gaseous Mn(iPr-amd)2⁺ (quintet, cation of: bis(N,N'-diisopropylacetamidinato)manganese) was studied in ωB97X-D3(BJ), where its Hirshfeld charge on Mn equals 0.55 e, its least positive Hirshfeld charge on one N,N'-diisopropylacetamidinato ligand equals 0.21 e, its most positive Hirshfeld charge on one N,N'-diisopropylacetamidinato ligand equals 0.23 e, its Hirshfeld ρ$_s$(Mn) equals 3.75, its lowest Hirshfeld spin population on one N,N'-diisopropylacetamidinato ligand equals 0.12 and its highest Hirshfeld spin population on one N,N'-diisopropylacetamidinato ligand equals 0.13.